First-principles data

compound  symmetry  system  theory  result
orthorhombic MgScCrS4  Imma  -  DFT-r2SCAN  shear modulus 31 GPa; Young's modulus 82 GPa
rhombohedral Nb5C4O  R-3m  -  DFT-r2SCAN  shear modulus 124 GPa; Young's modulus 324 GPa
tetragonal Rh4Pd4Ge  I4/mmm  -  DFT-r2SCAN  shear modulus 69 GPa; Young's modulus 186 GPa
inverse spinel magnesium orthostannate  Imma  -  DFT-r2SCAN  lattice thermal conductivity in its best direction at 300 K by the Boltzmann equation in r2SCAN 29.15 W/(m K)
orthorhombic Gd2NpO6  Immm  -  r2SCAN+U  calculated band gap 1.0 eV
rhombohedral Sr8MnGe  R3m  -  DFT-r2SCAN  calculated band gap 0.0 eV
orthorhombic Cs2SnTe4  Pnma  temperature: 300  Boltzmann equation in r2SCAN+rVV10  mean lattice thermal conductivity in r2SCAN with dispersion forces at 300 K 0.39 W/(m K); lattice thermal conductivity in its worst direction at 300 K by the Boltzmann equation in r2SCAN 0.30 W/(m K); ratio of the best direction's lattice thermal conductivity to the worst's at 300 K by the Boltzmann equation in r2SCAN 1.56; mean width of the phonons, as a share of their frequency, at 300 K by the Boltzmann equation in r2SCAN 3.40 %; share of the lattice thermal conductivity that is tunnelling between modes at 300 K by the Boltzmann equation in r2SCAN 26.00 %
orthorhombic ScGe (scandium monogermanide)  Pnma  -  DFT-r2SCAN  shear modulus 69 GPa; Young's modulus 167 GPa
monoclinic ScAsS  P21/m  -  DFT-r2SCAN  formation energy -1.5 eV per atom
orthorhombic Sb2TeSe2  Pnma  (1 1 0)-oriented surface  r2SCAN+rVV10  surface energy 0.2 J/m²
orthorhombic RbAgCdTe2  Pnma  (1 1 3)-oriented surface  r2SCAN+rVV10  surface energy 0.4 J/m²
hexagonal AlNb3O6  P6322  -  DFT-HSE06  calculated band gap 2.1 eV
half-Heusler ScAuSn  F-43m  -  Meep, on r2SCAN with the gap of HSE06  wire-grid extinction ratio at 365 nm 34.9 dB; wire-grid transmittance at 365 nm 64 %
monoclinic K2Ni2O3  P21/c  -  r2SCAN+U  bulk modulus 78 GPa
orthorhombic Be5C2N6  C222  -  DFT-HSE06  volume 6 Å³ per atom
Rh3AlBi2  P63/mcm  -  DFT-r2SCAN  volume 20 Å³ per atom